transition-state theory on rev-vdW-DF2//r2SCAN+rVV10 predicts that the reaction OH* + phenol → OPh* + H2O on SiOCH model surface of methylated a-SiO2 (2.8 Si-CH3/nm², 1.4 OH/nm²) (surface cell area 1.45 nm², p = 10 Pa) (remark: this method missed its lab check on sticking probabilities; one patch of a glass that a learned potential made; the slab may have a lower form; with estimated vibrations) has a kB T² d ln k/dT for the reaction from the adsorbed state at 250 °C of 1.39 eV, a base-10 logarithm of the unimolecular rate constant from the adsorbed state in s⁻¹ at 250 °C of -1.6, a log10 of the rate constant of the reverse reaction in s⁻¹ at 250 °C of 1.9 and a log10 of the reactive uptake coefficient at 250 °C of -12.5.